Formula & Space group & Theory & Computed Eg [eV] \\
\hline
NZnZr2 & Cmcm, orthorhombic & DFT-HSE06 & 0.00 \\